Simulation summary

Q: What does HISS+SOC give for the (1 0 0) surface plane of BaSrW2O8 (barium strontium tungsten oxide) in I-4m2 (11.8 Å film)?
A: The theoretical band-gap energy is 6.82 eV.

Q: What does DFT (PBEsol) give for V substituting for W in hR24-WB3 in R-3m (12.5% V)?
A: The density of electronic states g(E) within roughly 0.4 eV on either side of the Fermi level is 0.097 states/eV per atom.

Q: What does r2SCAN+rVV10 give for the (1 0 0) Sc4Ge2O surface in I4/mmm (4.1 Å film)?
A: The specific surface energy is 1.42 J/m^2.

Task: estimate the DFT (PBEsol) result for Mg substituting for Li (Mg_Li) (site 2 of 5) in Li4TeO5 in P-1 (1 in 16).
Answer: theoretical widest band gap in the vicinity of the Fermi level 2.430 eV and theoretical electronic gap between occupied and empty levels 0.000 eV

Q: What does r2SCAN+SOC give for Nb5Ge2Sb in Fmmm?
A: The density of electronic states g(E) within roughly 0.4 eV on either side of the Fermi level is 0.534 states/eV per atom.

Q: What does r2SCAN+SOC give for a neutral Ta-on-Mo antisite (Ta_Mo) (site 2 of 2) in TaWMo2N4 (tantalum tungsten molybdenum nitride) in C2 (24-atom cell)?
A: The density of electronic states g(E) within roughly 0.4 eV on either side of the Fermi level is 0.465 states/eV per atom.

Q: What does optB86b-vdW give for CoAuSn2 in P-3m1?
A: The density of electronic states g(E) within roughly 0.4 eV on either side of the Fermi level is 0.599 states/eV per atom.

Q: What does DFT-LDA give for a neutral O vacancy (site 4 of 14) in α-Y2Si2O7 in P-1 (44-atom cell, from the pure elements) (remark: doubtful: it includes the strain energy of another functional's geometry)?
A: The defect formation enthalpy ΔH_f is 6.33 eV.

Task: estimate the HSE06 hybrid DFT result for a neutral Hf vacancy in HfTa3C2 in P63/mmc (48-atom cell, from the pure elements) (remark: doubtful: it includes the strain energy of another functional's geometry).
Answer: defect formation enthalpy ΔH_f 3.25 eV

Q: What does r2SCAN meta-GGA give for the (1 0 0) surface plane of CuInTe2 (copper indium telluride) in Pmn2_1 (6.6 Å film)?
A: The average distance from each atom to its closest neighbor is 2.607 Å, the film thickness (nucleus to nucleus) is 4.806 Å and the minimum nearest-neighbour distance is 2.514 Å.

Task: estimate the MACE-MPA-0 (machine-learned potential) result for La3AlO (lanthanum aluminum oxide) in Pm-3m.
Answer: average volume per atom 25.4 A^3/atom

Task: estimate the HSE06 hybrid DFT result for the (11-20) surface plane of LaYCu2O4 (lanthanum yttrium copper oxide) in P-3m1 (9.2 Å film).
Answer: theoretical E_g (direct) 3.399 eV

Task: estimate the MACE-MPA-0 (machine-learned potential) result for TiCo2Ga3 in Cmcm.
Answer: Debye temperature from elastic constants 248.5 K

Task: estimate the r2SCAN meta-GGA result for vanadium substituting for Nb in PbNbF6 (lead niobium fluoride) in Fm-3m (1 in 4) (remark: doubtful: the cells may differ in a second way, such as a distortion that only some of them made, so their differences needn't come from the stated change).
Answer: energy of substitution -2.18 eV

Q: What does rev-vdW-DF2 give for the (0 1 0) intermetallic HfPt3Pd4 surface in Immm (8.0 Å film)?
A: The vacuum work function is 5.12 eV.

Q: What does mBEEF give for the (11-20) surface plane of KScSe2 (potassium scandium selenide) in R3m (17.7 Å film)?
A: The electron affinity is 2.72 eV.